Computed values

Within r2SCAN+rVV10//rev-vdW-DF2, the reaction MoCp(CO)2(NO)* → Mo(cyclo[CCHCHCHCH])(CO)2(NO)* + H* on Mo(110) precovered with 9.1 CO per nm² (1.75 nm² cell) (remark: the same calculation in rev-vdW-DF2 missed its lab check on clean surfaces' barriers; the barrier may be too high, as the path starts above the reactants' lowest state; the layer rearranges into a higher form than its reference, and a lower one may exist; any barrier to entering the layer is left out) is found to have a TS energy vs. gas-phase reactant of -2.90 eV.